First-principles data

Mo(CO)6 adsorbed on a full inhibitor layer of 2,2,6,6-tetramethyl-3,5-heptanedione (enol) (bound by Hthd + NH2* → C11H19O2* + NH3; 1.7 per nm²), less one molecule per cell, on amorphous Si3N4 with surface densities of 4.3 NH2 and 4.3 NH per nm² (lateral cell area: 1.16 nm²) was studied in r²SCAN+rVV10 (remark: one patch of a glass that a learned potential made; the reference layer relaxed to a lower form; the slab has a lower form), where its shortest distance from the molecule's O to the surface's H equals 2.24 Å, its h(Mo) of the precursor above the uppermost heavy atom of the unperturbed layer equals -0.9 Å and its Bader charge of the adsorbate equals -0.04 e.